DFT results

Within HSE06 hybrid DFT, Co5Al6 [Immm] is found to have a volume of 12.0 Å³/atom.